1. Zr3PdPt2ZnIn2 [Amm2]: r2SCAN reflectance (450 nm) 52 %, reflectance (550 nm) 55 %, reflectance (633 nm) 57 %, reflectance (650 nm) 57 %